First-principles data

When the Pa(110)/trigonal Si3N4(10-10) interface is calculated with r²SCAN+rVV10 (remark: this method failed a lab check: work of separation), the work per unit area to separate the interface into two free surfaces is 2.85 J/m2.